Calculated properties

Task: estimate the r²SCAN+rVV10 result for an ultrathin sheet of IrCo₃Te₈ (C2/m, No. 12) (2 layers).
Answer: work function φ 5.05 eV

Task: estimate the GGA-PBEsol result for In₃Se₄ (P4̄3m, No. 215).
Answer: B0 25 GPa

Q: What does r²SCAN+rVV10 give for the (010) surface plane of Cd₄S₃Te (Cm, No. 8) (4.2 Å film)?
A: The surface energy γ is 0.39 J m⁻².

Task: estimate the GGA-PBEsol result for CuAgIn₄Sb₂Se₄ (C222, No. 21).
Answer: E_f -0.24 eV atom⁻¹

Q: What does r²SCAN give for Pt_{Ir} in MgIrP (P2₁/c, No. 14) (1 in 8)?
A: The energy of substitution is 0.10 eV.

Task: estimate the r²SCAN result for neutral Vac_{La} (next to 9 Te) in La₄SbTe₇ (P4̄m2, No. 115) (24-atom cell) (remark: doubtful).
Answer: density of electronic states g(E) within roughly 0.4 eV on either side of the Fermi level 0.359 states/eV per atom

Task: estimate the GGA-PBEsol result for Co₂Ni₃Cu₂ (Cm, No. 8).
Answer: density of electronic states g(E) within roughly 0.4 eV on either side of the Fermi level 1.080 states/eV per atom, spin polarization ratio near the Fermi energy -62.06 %, largest single-site spin moment (m_max) 1.680 μB and mixing energy relative to Co₅Cu₂ and Ni₅Cu₂ in the C2/m structure -5.021 meV atom⁻¹

Task: estimate the HSE result for the (110) surface of LaCoPdSb2 (P4/nmm) (4.5 Å film).
Answer: density of electronic states g(E) within roughly 0.2 eV on either side of the Fermi level 0.457 states/eV per atom

Task: estimate the r²SCAN+rVV10 result for MnPdO₄ (C2/m, No. 12) (remark: not the ground state).
Answer: net magnetization 0.50 μ_B/atom

Task: estimate the r²SCAN+SOC result for the (100) surface of YAu (Cmcm) (9.2 Å film).
Answer: surface energy γ 1.24 J m⁻²

Q: What does B3PW91 give for Al_{Ga} in In₂GaAs₃ (P2₁, No. 4) (1 in 4)?
A: The calculated largest gap near EF is 0.994 eV and the calculated HOMO-LUMO gap is 0.994 eV.

Task: estimate the HSE result for In_{Sn} in SnSi₄ (Imm2, No. 44) (1 in 10).
Answer: calculated largest gap near EF 0.211 eV and calculated HOMO-LUMO gap 0.000 eV

Q: What does LDA give for neutral Liᵢ in Sc₂IrInO₈ (Cmmm, No. 65) (24-atom cell)?
A: The density of electronic states g(E) within roughly 0.4 eV on either side of the Fermi level is 0.437 states/eV per atom.

Q: What does mBEEF give for the (101̄0) surface plane of Pb₂CdSe₃ (P3̄m1, No. 164) (7.3 Å film)?
A: The CBM depth below vacuum is 4.00 eV.

Q: What does PET-OMAD-S (machine-learned potential) give for Ga₇N₄P₃ (R3m, No. 160)?
A: The E_f is -0.30 eV atom⁻¹.

Task: estimate the HISS result for Co substituting for Pd in a sheet of PdF4 (1 in 4).
Answer: calculated largest gap near EF 1.584 eV, calculated HOMO-LUMO gap 1.584 eV, net spin magnetization integrated over the cell 3 μB and largest single-site spin moment (m_max) 2.384 μB